Calculated properties

At the PBE level, ScGaN2 [P3m1] (+2% biaxial strain in the (11-20) plane) shows an E(ε) − E(0) of 7.682 meV atom⁻¹ and an avg. in-plane stress (+ = tension) of 4.805 GPa.
According to PET-OMAD-S (machine-learned potential), LT-TiPtGe (+2.4% uniaxial strain along [001], other dimensions held) has an E(ε) − E(0) of 6.198 meV atom⁻¹ and a tension-positive uniaxial stress of 4.767 GPa.
At the PET-MAD-S 1.6 (machine-learned potential) level, GaAl3O6 [Cm] (+2% biaxial strain in the (100) plane, other dimensions held) shows an E(ε) − E(0) of 10.25 meV atom⁻¹ and an avg. in-plane stress (+ = tension) of 8.218 GPa.
At the PET-MAD-S 1.6 (machine-learned potential) level, tetragonal pentatantalum trisilicide (-1% biaxial strain in the (110) plane) shows an E(ε) − E(0) of 4.177 meV atom⁻¹ and an avg. in-plane stress (+ = tension) of -4.273 GPa.
At the LDA level, MgZn3O4 [Cm] (+2.4% biaxial strain in the (100) plane, other dimensions held) (remark: doubtful: it includes the strain energy of another functional's geometry) shows an E(ε) − E(0) of 27.92 meV atom⁻¹.
According to PET-OMAD-S+D3(BJ) (machine-learned potential), Ca2TiGeN4 [I-4] (-2% uniaxial strain along [100]) has an E(ε) − E(0) of -6.484 meV atom⁻¹ and a tension-positive uniaxial stress of -1.836 GPa.
According to GFN1-xTB (tight binding), Ga6N5P [P3m1] (+3% biaxial strain in the (0001) plane, other dimensions held) has an E(ε) − E(0) of 15.32 meV atom⁻¹ and an avg. in-plane stress (+ = tension) of 5.225 GPa.
At the Tersoff (force field) level, wurtzite gallium arsenide (+2.4% biaxial strain in the (0001) plane, other dimensions held) shows an E(ε) − E(0) of 13.20 meV atom⁻¹ and an avg. in-plane stress (+ = tension) of 3.704 GPa.
At the CHGNet 0.3.0 (machine-learned potential) level, HfVO4 [Cmmm] (+1.5% biaxial strain in the (001) plane) shows an E(ε) − E(0) of 4.635 meV atom⁻¹ and an avg. in-plane stress (+ = tension) of 4.434 GPa.
According to MACE-MPA-0 (machine-learned potential), Suzuki phase Na6MnCl8 (+3% uniaxial strain along [110], other dimensions held) has an E(ε) − E(0) of 2.211 meV atom⁻¹ and a tension-positive uniaxial stress of 0.942 GPa.
According to WC, BiSbSe3 [Cc] (-2% biaxial strain in the (100) plane) has an E(ε) − E(0) of 5.556 meV atom⁻¹ and an avg. in-plane stress (+ = tension) of -1.712 GPa.
According to ADP (force field), alpha-Zr [P63/mmc] (-1.2% biaxial strain in the (0001) plane) has an E(ε) − E(0) of 4.543 meV atom⁻¹ and an avg. in-plane stress (+ = tension) of -2.623 GPa.
According to PBE, Na12Au2CuAgO8 [Amm2] (-3% biaxial strain in the (001) plane, other dimensions held) has an E(ε) − E(0) of 10.84 meV atom⁻¹ and an avg. in-plane stress (+ = tension) of -3.422 GPa.
According to GFN1-xTB (tight binding), wurtzite gallium phosphide [P63mc] (-1% biaxial strain in the (0001) plane) has an E(ε) − E(0) of 2.306 meV atom⁻¹ and an avg. in-plane stress (+ = tension) of -1.657 GPa.
At the LDA level, Sc2In2GaN5 [R3m] (+0.75% biaxial strain in the (0001) plane) shows an E(ε) − E(0) of 1.644 meV atom⁻¹ and an avg. in-plane stress (+ = tension) of 3.426 GPa.
At the rigid-ion Morse (force field) level, Ba2ZrTiO6 [P4/mmm] (+2% biaxial strain in the (001) plane) shows an E(ε) − E(0) of 10.72 meV atom⁻¹ and an avg. in-plane stress (+ = tension) of 5.980 GPa.
At the WC level, AlB2 (aluminum diboride) [P6/mmm] (+2.25% biaxial strain in the (10-10) plane, other dimensions held) shows an E(ε) − E(0) of 12.45 meV atom⁻¹ and an avg. in-plane stress (+ = tension) of 9.652 GPa.
According to PET-MAD-S 1.6+D3(BJ) (machine-learned potential), NaCuSe [P4/nmm] (+2.4% biaxial strain in the (110) plane, other dimensions held) has an E(ε) − E(0) of 6.588 meV atom⁻¹ and an avg. in-plane stress (+ = tension) of 2.260 GPa.
According to SevenNet-0 (machine-learned potential), FeNi2O4 [Fd-3m] (-0.75% biaxial strain in the (001) plane) has an E(ε) − E(0) of 0.447 meV atom⁻¹ and an avg. in-plane stress (+ = tension) of -0.932 GPa.
At the LDA level, MgCd2STe2 [Imm2] (+3% biaxial strain in the (100) plane) shows an E(ε) − E(0) of 11.73 meV atom⁻¹ and an avg. in-plane stress (+ = tension) of 2.184 GPa.
According to PET-OMat-S (machine-learned potential), hexagonal lithium peroxide [P63/mmc] (+0.75% biaxial strain in the (0001) plane) has an E(ε) − E(0) of 0.631 meV atom⁻¹ and an avg. in-plane stress (+ = tension) of 1.606 GPa.
According to SevenNet-l3i5 (machine-learned potential), Sc2InGaO6 [P-3m1] (+1.5% uniaxial strain along [0001], other dimensions held) has an E(ε) − E(0) of 2.151 meV atom⁻¹ and a tension-positive uniaxial stress of 3.602 GPa.
According to GFN1-xTB (tight binding), anatase titanium dioxide (+1% biaxial strain in the (001) plane) has an E(ε) − E(0) of 1.349 meV atom⁻¹ and an avg. in-plane stress (+ = tension) of 2.103 GPa.
At the optB86b-vdW level, SnPbGe2 [P-4m2] (-0.5% biaxial strain in the (110) plane) shows an E(ε) − E(0) of 0.275 meV atom⁻¹ and an avg. in-plane stress (+ = tension) of -0.291 GPa.